DFT results

r2SCAN+rVV10 gives HfO₂ (polar orthorhombic, No. 29) doped with Al and V on 9.38% and 9.38% of the cation sites respectively (zero external stress, one Hf₂₆Al₃V₃O₆₄ SQS supercell, one domain, index 1 for the long axis and 3 for the polar axis, pointing along P relative to fluorite) a clamped-ion elastic constant C33 of 460 GPa.